Calculated properties

With r2SCAN+U, we obtain for K2Mn2HF5 in P4/mmm a net moment of 0.00 μB per atom.